First-principles data

crystal; space group; system; theory; remark; result
4H-SiC; -; (V(C)–F(C)) defect complex, C(k) and C(k) sites, total magnetization 0 μ_B (q = +1) and 1 μ_B (q = 0), metastable structure at q = +1; HISS; this method missed its lab check; "E(+/0) - E_VBM 2.37 eV; E_CBM - E(+/0) 1.31 eV"
Ru_i (intralayer) in free-standing monolayer 2H-WSe2; -; -; r2SCAN+rVV10; "the same atoms are lower as another defect; such values missed their lab check"; "E(+/0) - E_VBM 0.05 eV; E_CBM - E(+/0) 1.65 eV; ε(+1/0) vs. vacuum -5.29 eV; E(0/-) - E_VBM 1.16 eV; E_CBM - E(0/-) 0.54 eV; ε(0/-1) vs. vacuum -4.19 eV"
Hf1 O4 Zr1; Cmmm; Sc(Hf) defect; DD-RSH-CAM; "less sure for a partly filled d or f shell; a lower state may be missing; the carriers may be the host's own; a charge may not be stable; this method missed its lab check"; E(+/0) - E_VBM 1.04 eV
zincblende SiGe; -; (O(i)–H(i)) defect complex, ordered compound, not a random alloy, M_tot(q = 0) = 1 μB, M_tot(q = -1) = 0 μB; HSE; one charge is never the lowest (negative U); "E(0/-) - E_VBM 0.47 eV; E_CBM - E(0/-) 0.62 eV"
wurtzite AlN; P63mc; Cr on Al's site, net spin 4 μB at charge -1 and 5 μB at charge -2; r²SCAN; this method missed its lab check; "E(-/2-) - E_VBM 4.46 eV; E_CBM - E(-/2-) 0.44 eV"
isolated tantalum adatom on an unsupported 2H-MoS2 monolayer; -; -; dielectric-dependent range-separated hybrid r2SCAN; "the same atoms are lower as another defect; such values missed their lab check"; "E(+/0) - E_VBM 1.42 eV; E_CBM - E(+/0) 1.34 eV; ε(+1/0) vs. vacuum -5.24 eV"
rhombohedral YOF; R-3m; Ag(i) defect; G0W0 from r2SCAN + r2SCAN relaxation energies; "a lower state may be missing; less sure for a partly filled d or f shell; the carriers may be the host's own; a charge may not be stable; the host's gap may be too narrow; not converged with the cell's size; not checked against measurements"; E(2+/+) - E_VBM 0.82 eV
cubic GaAs; -; (V(As)–N(As)) defect complex, net spin moment: 0 μB for charge +1, 1 μB for charge 0; DD-r2SCAN; one charge is never the lowest (negative U); "E(+/0) - E_VBM 0.75 eV; E_CBM - E(+/0) 0.59 eV"
zinc-blende AlAs; F-43m; Cu on Al's site, in its lowest form at each charge; HSE; not checked against measurements; "E(-/2-) - E_VBM 1.06 eV; pressure coefficient of ε(-1/-2) − EV 10 meV/GPa; ∂(E_CBM − ε(-1/-2))/∂P -31 meV/GPa"
cubic In2O3; -; (O(i)–H(i)) defect complex, M_tot = 1 μ_B at q = +2, M_tot = 0 μ_B at q = +1, metastable state at q = +2; DD-r2SCAN; "the pair isn't bound at some charges; the host itself traps this carrier about as well"; "E(2+/+) - E_VBM 0.69 eV; E_CBM - E(2+/+) 2.83 eV"
diamond (C); -; (V(C)–B(C)) defect complex, net spin moment: 0 μB for charge +1, 1 μB for charge 0; HISS; this method missed its lab check; "E(+/0) - E_VBM 0.83 eV; E_CBM - E(+/0) 5.19 eV"
In on Se's site in free-standing monolayer 1T-PtSe2; -; -; rev-vdW-DF2; such values missed their lab check; "E(+/0) - E_VBM 0.51 eV; E_CBM - E(+/0) 0.79 eV; ε(+1/0) vs. vacuum -5.35 eV; E(0/-) - E_VBM 0.93 eV; E_CBM - E(0/-) 0.38 eV; ε(0/-1) vs. vacuum -4.93 eV"
Al1 As8 Ga7; F-43m; Ge(Al) defect, chemically ordered alloy; HSE06 + a hydrogenic model with r2SCAN's band mass; "spin-orbit coupling matters here, and is left out; this method missed its lab check"; "E(+/0) - E_VBM 1.48 eV; E_CBM - E(+/0) 0.00 eV"
sapphire (Al2O3); -; Re(Al) defect, energetically preferred configuration in each charge state; DD-r2SCAN; not checked against measurements; "E(0/-) - E_VBM 7.24 eV; pressure coefficient of ε(0/-1) − EV 10 meV/GPa; ∂(E_CBM − ε(0/-1))/∂P 40 meV/GPa"
Al7 N8 Sc1; Cm; Nb(Al) defect, ordered alloy, Wyckoff position 2a, coordinated by 4 N at an average distance of 1.91 Å; DD-RSH-CAM; "less sure for a partly filled d or f shell; a charge may not be stable"; "E(-/2-) - E_VBM 5.92 eV; E_CBM - E(-/2-) 0.08 eV"